First-principles data

crystal; case; functional; average nearest-neighbor distance [Å]; height difference Δz between the highest and lowest atoms [Å]; lattice parameter along the a axis [Å]; lattice parameter b [Å]; mean bond length between the Nb site and its 8 nearest neighbours [Å]
NbRhS₄; 2D form; PBEsol; 2.369; 3.247; 3.425; 11.23; 2.568